Calculations on Mg2SrO3 (Immm, No. 71) with a learned potential, harmonic, on a structure that the potential relaxed and DFT didn't yield a lowest Γ-point optical phonon frequency from a machine-learned potential (negative if imaginary) of 120 cm-1, a highest Γ-point phonon frequency without LO-TO splitting (machine-learning potential) of 574 cm-1, a lowest cell-doubling zone-boundary phonon frequency (MLIP, imaginary modes shown as negative) of 72 cm-1, a frequency of the most unstable phonon mode with a machine-learned interatomic potential (negative, or 0 if all modes are stable) of 0 cm-1, an upper limit of the phonon spectrum predicted by an ML potential of 711 cm-1 and a mean phonon frequency ⟨ω⟩ (MLIP) of 352 cm-1.